First-principles data

Q: What does DFT-r2SCAN give for ZrSnGeSiO<sub>8</sub> [No. 1]?
A: The m<sub>e</sub>* is 0.83 mₑ.

Task: estimate the DFT-PBEsol result for a (110) slab of scandium bismuth telluride (Sc<sub>5</sub>Bi<sub>4</sub>Te) [No. 87] (13.2 Å film).
Answer: vacuum work function 4.0 eV

Q: What does r²SCAN+rVV10 give for a neutral Hg<sub>As</sub> center in mercury tin arsenide (HgSnAs<sub>2</sub>) [No. 122] (32-atom cell, from the pure elements) (remark: doubtful: it includes the strain energy of another functional's geometry)?
A: The E<sub>f</sub> is 1.0 eV.

Task: estimate the DFT-HSE06 result for a (10-10) slab of manganese germanide (MnGe) [No. 191] (15.9 Å film) (remark: doubtful: it includes the strain energy of another functional's geometry).
Answer: surface energy σ 0.8 J/m^2

Q: What does DFT-PBEsol give for CeCuOS [No. 129]?
A: The near-Fermi-level density of states (DOS, window half-width ≈ 0.2 eV) is 1.540 states/eV per atom, the degree of spin polarisation around E<sub>F</sub> is 95.05 % and the largest local magnetic moment (spin contribution) is 0.778 μB.

Q: What does AM05 give for a neutral Cd-on-Sb antisite in CdSnAsSb [I212121] (32-atom cell, from the pure elements) (remark: doubtful: it includes the strain energy of another functional's geometry)?
A: The E<sub>f</sub> is 1.0 eV.

Task: estimate the DFT-r2SCAN result for the (100) surface of SrInP [P4/nmm] (4.3 Å film).
Answer: calculated VBM–CBM gap 0.4 eV

Task: estimate the optPBE-vdW result for a neutral V<sub>Y</sub> center in yttrium copper silicide (YCuSi) [No. 129] (24-atom cell).
Answer: near-Fermi-level density of states (DOS, window half-width ≈ 0.4 eV) 0.432 states/eV per atom